Computed values

When hexafluoroacetylacetone (enol) adsorbed on methylated amorphous SiO2 (a model of SiOCH), with 2.8 Si-CH3 and 1.4 OH per nm² (1.45 nm² cell) is calculated with transition-state theory on HSE06-D3(BJ)//r2SCAN+rVV10 (remark: not checked against measurements; one patch of a glass that a learned potential made; the slab may have a lower form), the Ea(molecular desorption, 250 °C) in the Arrhenius rate law is 0.66 eV, the log10 of the rate constant for non-dissociative desorption in s⁻¹ at 150 °C is 10.3, the log10 of the rate constant for non-dissociative desorption in s⁻¹ at 250 °C is 11.8 and the log10 of the rate constant for non-dissociative desorption in s⁻¹ at 350 °C is 12.8.